r2SCAN+rVV10 gives NbPdSi (space group Pnma, No. 62) a spectrally averaged (700–1350 nm) volume-normalised absorption of a small nanosphere in water of 4.2 μm² per μm³ and a spectrally averaged (400–700 nm) volume-normalised absorption of a small nanosphere in water of 13.0 μm² per μm³. DFT-r2SCAN predicts that TiS (space group P63/mmc) has a spectrally averaged (700–1350 nm) volume-normalised absorption of a small nanosphere in water of 5.4 μm² per μm³ and a spectrally averaged (400–700 nm) volume-normalised absorption of a small nanosphere in water of 20.4 μm² per μm³. r2SCAN+rVV10 predicts that YBC (space group Cmcm, No. 63) has a spectrally averaged (700–1350 nm) volume-normalised absorption of a small nanosphere in water of 7.2 μm² per μm³ and a spectrally averaged (400–700 nm) volume-normalised absorption of a small nanosphere in water of 23.2 μm² per μm³. r2SCAN+rVV10 predicts that PdTeSe (space group P3m1, No. 156) has a spectrally averaged (700–1350 nm) volume-normalised absorption of a small nanosphere in water of 3.1 μm² per μm³ and a spectrally averaged (400–700 nm) volume-normalised absorption of a small nanosphere in water of 13.1 μm² per μm³. DFT-r2SCAN predicts that Nb2In7C (space group R-3m) has a spectrally averaged (700–1350 nm) volume-normalised absorption of a small nanosphere in water of 1.8 μm² per μm³ and a spectrally averaged (400–700 nm) volume-normalised absorption of a small nanosphere in water of 7.3 μm² per μm³. DFT-r2SCAN gives SrRh4Ga3Ge3 (space group P-6m2, No. 187) a spectrally averaged (700–1350 nm) volume-normalised absorption of a small nanosphere in water of 4.2 μm² per μm³ and a spectrally averaged (400–700 nm) volume-normalised absorption of a small nanosphere in water of 21.2 μm² per μm³. DFT-r2SCAN gives WC-type RuB a spectrally averaged (700–1350 nm) volume-normalised absorption of a small nanosphere in water of 6.1 μm² per μm³ and a spectrally averaged (400–700 nm) volume-normalised absorption of a small nanosphere in water of 12.7 μm² per μm³. DFT-PBEsol gives PdSb2 (space group Fm-3m, No. 225) (wavelength: 633, thickness: 10) a spectrally averaged (700–1350 nm) volume-normalised absorption of a small nanosphere in water of 3.8 μm² per μm³ and a mean imaginary relative permittivity ε″ due to interband transitions in the 800–2500 nm range of 60.0. r2SCAN+rVV10 gives InSb3Te2 (space group P-3m1) a spectrally averaged (700–1350 nm) volume-normalised absorption of a small nanosphere in water of 1.9 μm² per μm³ and a spectrally averaged (400–700 nm) volume-normalised absorption of a small nanosphere in water of 6.3 μm² per μm³. DFT-r2SCAN gives LiZrCu4 (space group F-43m, No. 216) a spectrally averaged (700–1350 nm) volume-normalised absorption of a small nanosphere in water of 3.9 μm² per μm³ and a spectrally averaged (400–700 nm) volume-normalised absorption of a small nanosphere in water of 19.4 μm² per μm³. r2SCAN+rVV10 predicts that Au4Sn5 (space group Imm2) has a spectrally averaged (700–1350 nm) volume-normalised absorption of a small nanosphere in water of 2.4 μm² per μm³ and a spectrally averaged (400–700 nm) volume-normalised absorption of a small nanosphere in water of 12.2 μm² per μm³. DFT-r2SCAN predicts that ScZr2S4 (space group P2/m, No. 10) has a spectrally averaged (700–1350 nm) volume-normalised absorption of a small nanosphere in water of 11.0 μm² per μm³ and a spectrally averaged (400–700 nm) volume-normalised absorption of a small nanosphere in water of 28.9 μm² per μm³. r2SCAN+rVV10 gives PdTe2 (space group P-3m1) a spectrally averaged (700–1350 nm) volume-normalised absorption of a small nanosphere in water of 2.9 μm² per μm³ and a spectrally averaged (400–700 nm) volume-normalised absorption of a small nanosphere in water of 13.8 μm² per μm³. DFT-r2SCAN predicts that RhPdGa (space group Pnma) has a spectrally averaged (700–1350 nm) volume-normalised absorption of a small nanosphere in water of 3.8 μm² per μm³ and a spectrally averaged (400–700 nm) volume-normalised absorption of a small nanosphere in water of 17.1 μm² per μm³. r2SCAN+rVV10 predicts that LuRh3B (space group Pm-3m, No. 221) has a spectrally averaged (700–1350 nm) volume-normalised absorption of a small nanosphere in water of 3.7 μm² per μm³ and a spectrally averaged (400–700 nm) volume-normalised absorption of a small nanosphere in water of 10.0 μm² per μm³. DFT-r2SCAN predicts that NiPtIn2Sn2 (space group P-4m2) has a spectrally averaged (700–1350 nm) volume-normalised absorption of a small nanosphere in water of 7.2 μm² per μm³ and a spectrally averaged (400–700 nm) volume-normalised absorption of a small nanosphere in water of 12.4 μm² per μm³.